First-principles data

With PBEsol, we obtain for In4NAs3 (P3m1) (at 3 GPa) (remark: without LO-TO splitting) a highest Γ-point phonon frequency of 504 cm-1.

Calculations on Ga2Zn2LaBa (P-3m1) with SevenNet-l3i5 (machine-learned potential) (remark: without LO-TO splitting) yield a highest Γ-point phonon frequency of 131 cm-1.

Calculations on PtRu (P4/mmm) (at the lattice parameters of CoPt) with PBEsol (remark: without LO-TO splitting) yield a highest Γ-point phonon frequency of 271 cm-1.

Calculations on LiKTe (P63/mmc) with PET-OMAD-S (machine-learned potential) (remark: without LO-TO splitting) yield a highest Γ-point phonon frequency of 337 cm-1.

Calculations on AuRaSeF (P4/nmm) (at the lattice parameters of RaAuSF) with LDA (remark: without LO-TO splitting) yield a highest Γ-point phonon frequency of 281 cm-1.

With r²SCAN, we obtain for CsICl2 (P63/mmc) (remark: without LO-TO splitting) a highest Γ-point phonon frequency of 276 cm-1.

Calculations on TiZrC2 (R-3m) with HSE06 (remark: without LO-TO splitting) yield a highest Γ-point phonon frequency of 714 cm-1.

With PET-OMat-S (machine-learned potential), we obtain for SnRuMg (Pmmm) (remark: without LO-TO splitting) a highest Γ-point phonon frequency of 292 cm-1.

With PBEsol, we obtain for In3Ru (P42/mnm) (-1% equibiaxial strain in (110)) (remark: without LO-TO splitting) a highest Γ-point phonon frequency of 260 cm-1.

With LDA, we obtain for PdY3Ba (Pm-3m) (remark: without LO-TO splitting) a highest Γ-point phonon frequency of 206 cm-1.

With SevenNet-l3i5 (machine-learned potential), we obtain for ZnCuHfMg (F-43m) (remark: without LO-TO splitting) a highest Γ-point phonon frequency of 252 cm-1.

Calculations on AlKSeTe (I212121) (+3.6% strain along [010], no Poisson relaxation) with PBEsol (remark: without LO-TO splitting) yield a highest Γ-point phonon frequency of 368 cm-1.